Calculated properties

## TiAlN in I-4m2
HSE06 hybrid DFT results
remark: doubtful: the average over energy may be far from the value at the Fermi level itself, and can even change the other way
D(E) averaged from about 0.4 eV below to about 0.4 eV above EF: 0.397 states/eV per atom